crystal; space group; case; measured; functional; result
KScZr2O6; Pmm2; at 6 GPa; -; PBEsol; "lattice constant a 3.447 Å; lattice constant b 7.838 Å; lattice constant c 4.942 Å; density 4.508 g/cm³; mean distance to the nearest neighbour 2.054 Å; shortest distance from Zr to its first shell of neighbours 1.935 Å"
t-zirconia; -; uniaxial strain ∥ [110]: +0.5%; unstrained ZrO2 (tetragonal, P42/nmc): a = 5.11 Å (face-centred fluorite-type cell), density = 6.1 g/cm³ (theoretical density); PBE; "lattice constant a 3.628 Å; lattice constant c 5.279 Å; density 5.890 g/cm³; mean distance to the nearest neighbour 2.079 Å; shortest distance from O to its first shell of neighbours 2.079 Å; longest distance from O to its first shell of neighbours 2.079 Å"